First-principles data

crystal; space group; theory; average atomic basin volume of titanium from Bader analysis [Å^3]; average atomic basin volume of tellurium from Bader analysis [Å^3]; average atomic basin volume of sulfur from Bader analysis [Å^3]
monoclinic TiTeS; P21/m; r2SCAN+rVV10; 9.8; 36.2; 27.1